{"compound": "IGZO (ZnInGaO₄)", "space_group": "No. 160", "system": "Na_Zn center, ordered model, charge -1, no free-carrier scattering, 1e20 defects/cm³", "method": "HSE06 (partly with r2SCAN force constants) + T-matrix and Boltzmann transport", "remark": "the same calculation in r2SCAN missed its lab check on dopants that give free carriers; the defect's scattering is probably a little low; the change in the bonds probably reaches beyond the atoms calculated; the real, disordered material conducts heat much less well", "mean phonon-defect scattering rate (0.5 THz) [ns⁻¹]": 0.015, "mean phonon-defect scattering rate (1 THz) [ns⁻¹]": 0.22, "mean phonon-defect scattering rate (1.5 THz) [ns⁻¹]": 1.4}